Si, pair made of a substitutional gallium impurity and a substitutional antimony impurity (Ga(Si)–Sb(Si)), net charge 0 e
functional: r²SCAN
remark: such values missed their lab check; one k-point can split like atoms by about 0.3 eV; the frozen core may make Si's shifts 10 to 20% too large
Si 2p binding-energy shift from the defect-free crystal in the initial-state approximation (average of 3 atoms 3.0 Å from the defect center): -0.36 eV
Si 2p binding-energy shift from the defect-free crystal in the initial-state approximation (average of 3 atoms 3.2 Å from the defect center): 0.28 eV
Si 2p binding-energy shift from the defect-free crystal in the initial-state approximation (average of 5 atoms 4.0 Å from the defect center): -0.05 eV
Si 2p binding-energy shift from the defect-free crystal in the initial-state approximation (average of 3 atoms 4.8 Å from the defect center): -0.11 eV